Q: What does DFT-r2SCAN give for amorphous Al$_{0.9}$Ba$_{0.1}$O$_{1.05}$N$_{0.26}$ on top of GaN (remark: a learned potential made the glass)?
A: The mass density of the insulator is 3.263 g/cm3 and the optical dielectric constant of the insulator is 3.023.

Task: estimate the DFT-r2SCAN result for amorphous GaNbO$_4$ on top of 4H-SiC (remark: a learned potential made the glass).
Answer: mass density of the insulator 4.200 g/cm3 and optical dielectric constant of the insulator 3.616

Q: What does DFT-r2SCAN give for amorphous Sc$_{0.9}$Ti$_{0.1}$O$_{1.55}$ on top of 4H-SiC (remark: a learned potential made the glass)?
A: The mass density of the insulator is 3.696 g/cm3 and the optical dielectric constant of the insulator is 4.260.

Task: estimate the DFT-r2SCAN result for amorphous Al$_{0.7}$Y$_{0.3}$O$_{1.5}$ on top of Si (remark: a learned potential made the glass; this method failed its lab check).
Answer: mass density of the insulator 3.710 g/cm3 and optical dielectric constant of the insulator 3.046

Task: estimate the DFT-r2SCAN result for amorphous Ca$_{0.6}$Al$_{0.4}$O$_{1.2}$ on top of GaN (remark: a learned potential made the glass).
Answer: mass density of the insulator 2.851 g/cm3 and optical dielectric constant of the insulator 2.908

Task: estimate the DFT-r2SCAN result for amorphous Al$_{0.7}$Si$_{0.3}$O$_{1.65}$ on top of InAlAs$_2$ (remark: a learned potential made the glass; this method failed its lab check).
Answer: mass density of the insulator 2.523 g/cm3 and optical dielectric constant of the insulator 2.377

Q: What does DFT-r2SCAN give for amorphous Nb$_2$Zr$_2$O$_9$ on top of single-layer WSe$_2$ (remark: a learned potential made the glass; this method failed its lab check)?
A: The mass density of the insulator is 4.504 g/cm3 and the optical dielectric constant of the insulator is 4.308.

Task: estimate the DFT-r2SCAN result for amorphous Hf$_{0.3}$Ti$_{0.7}$O$_2$ on top of 4H-SiC (remark: a learned potential made the glass).
Answer: mass density of the insulator 4.977 g/cm3 and optical dielectric constant of the insulator 4.516

Task: estimate the DFT-r2SCAN result for amorphous Al$_2$Ba$_2$O$_5$ on top of GaN (remark: a learned potential made the glass).
Answer: mass density of the insulator 4.263 g/cm3 and optical dielectric constant of the insulator 2.956

Task: estimate the DFT-r2SCAN result for amorphous Sr$_{0.9}$Si$_{0.1}$O$_{1.1}$ on top of GaN (remark: a learned potential made the glass).
Answer: mass density of the insulator 4.240 g/cm3 and optical dielectric constant of the insulator 3.188

Q: What does DFT-r2SCAN give for amorphous Sc$_{0.9}$Ba$_{0.1}$O$_{1.45}$ on top of GaN (remark: a learned potential made the glass)?
A: The mass density of the insulator is 3.910 g/cm3 and the optical dielectric constant of the insulator is 4.057.

Task: estimate the DFT-r2SCAN result for amorphous Sc$_2$O$_3$ on top of InAs (remark: a learned potential made the glass; this method failed its lab check).
Answer: mass density of the insulator 3.718 g/cm3 and optical dielectric constant of the insulator 4.258

Q: What does DFT-r2SCAN give for amorphous Al$_2$O$_3$ on top of GaP (remark: a learned potential made the glass; this method failed its lab check)?
A: The mass density of the insulator is 3.015 g/cm3 and the optical dielectric constant of the insulator is 2.713.

Q: What does DFT-r2SCAN give for amorphous TiN$_{0.52}$O$_{1.22}$ on top of GaN (remark: a learned potential made the glass)?
A: The mass density of the insulator is 3.604 g/cm3 and the optical dielectric constant of the insulator is 6.176.

Task: estimate the DFT-r2SCAN result for amorphous CaO on top of single-layer MoSe$_2$ (remark: a learned potential made the glass; this method failed its lab check).
Answer: mass density of the insulator 2.974 g/cm3 and optical dielectric constant of the insulator 3.377

Q: What does DFT-r2SCAN give for amorphous AlN on top of 3C-SiC (remark: a learned potential made the glass; this method failed its lab check)?
A: The mass density of the insulator is 2.978 g/cm3 and the optical dielectric constant of the insulator is 4.407.